Computed values

Calculations on magnesium zirconium tin oxide (Mg<sub>2</sub>ZrSnO<sub>6</sub>) (space group No. 225) with WC yield a computed VBM–CBM gap of 0.98 eV. Calculations on Si<sub>5</sub>GeN<sub>8</sub> (space group No. 9) (shear strain of +2.25% between the [001] and [010] directions) with DFT-r2SCAN yield a conduction-band effective mass of 0.48 m_e. Calculations on CsCl-type nickel monoaluminide (uniaxial [001] strain of -2.4%) with PET-OMat-S (machine-learned potential) yield a total energy per atom referenced to zero strain of 2.209 meV atom⁻¹ and a uniaxial stress σ (positive in tension) of -2.588 GPa. With DFT-PBEsol, we obtain for InGaPSb (space group P3m1) (at 6 GPa) a change in cell volume of -8.107 %. With DFT-PBE, we obtain for post-perovskite calcium iridate (+1.6% biaxial strain parallel to (001), zero out-of-plane strain) a DOS within ~0.2 eV of E<sub>F</sub> of 0.684 states/eV per atom and a largest atomic spin magnetic moment of 0.000 μ_B. With DFT-PBE, we obtain for Mg2In2O5 (space group P63/mmc) a C<sub>33</sub> of 192.3 GPa, a C<sub>44</sub> of 45.13 GPa, a Poisson's ratio from the Hill-averaged bulk and shear moduli of 0.345, a longitudinal acoustic velocity (polycrystalline average) of 6.122 km s⁻¹, a shear sound speed (polycrystalline) of 2.979 km s⁻¹ and a Debye temperature derived from elastic moduli of 419.6 K. Calculations on CaPdCoSb<sub>2</sub> (calcium palladium cobalt antimonide) (space group I-4m2) (on the lattice of CaPdCoAs2) with optB86b-vdW yield a DOS within ~0.4 eV of E<sub>F</sub> of 0.666 states/eV per atom and a largest atomic spin magnetic moment of 0.617 μ_B. Calculations on high-temperature tetragonal lanthanum copper oxide ((110)-plane biaxial strain: +1.2%) with PET-MAD-S 1.6 (machine-learned potential) yield a total energy per atom referenced to zero strain of 2.902 meV atom⁻¹ and an average in-plane stress (σ<sub>xx</sub> + σ<sub>yy</sub>)/2 (tensile > 0) of 2.839 GPa. With PBE+U, we obtain for lithium manganese tantalum oxide (LiMnTaO<sub>4</sub>) (space group No. 95) an a-axis lattice constant of 6.257 angstrom and a lattice parameter c of 8.637 angstrom. With PET-MAD-S 1.6 (machine-learned potential), we obtain for hafnium tungsten sulfide (HfWS<sub>5</sub>) (space group No. 31) (under an applied pressure of 2.5 GPa) a volume per atom of 25.3 Å^3/atom. Calculations on HfZrMo2Si2 (space group Pmc21) (+0.8% biaxial strain in the (001) plane) with DFT-r2SCAN yield a volume per atom of 16.8 Å^3/atom. Calculations on MgCdZnS3 (space group P3m1) with DFT-PBEsol yield a bulk modulus B<sub>0</sub> of 64 GPa. Calculations on Ga<sub>2</sub>SeS (space group No. 160) with HSE06@PBE yield a computed VBM–CBM gap of 1.87 eV. Calculations on WMoRu<sub>6</sub> intermetallic (space group No. 187) with r²SCAN+SOC yield a DOS within ~0.2 eV of E<sub>F</sub> of 1.012 states/eV per atom. Calculations on indium gallium selenide (In<sub>5</sub>Ga<sub>3</sub>Se<sub>8</sub>) (space group No. 156) with PET-OMAD-S+D3(BJ) (machine-learned potential) (remark: without LO-TO splitting) yield a highest optical phonon frequency at Γ of 266 cm^-1. With Stillinger-Weber (force field), we obtain for Hg<sub>2</sub>SeTe (space group No. 160) (under an applied pressure of 1.5 GPa) a volume per atom of 29.9 Å^3/atom.